the reaction N2H4* → NH2NH* + H* on Ru(10-15) precovered with 2.2 tmm per nm², 1.35 nm² cell, tmm: trimethylenemethane | rev-vdW-DF2 (remark: this method missed its lab check on clean surfaces' barriers; the layer has a lower arrangement that the search missed; counts from the reactant's rearranged layer; the search may have missed a lower arrangement of the layer) | transition-state energy relative to that on the clean surface, both referenced to the gas phase 0.16 eV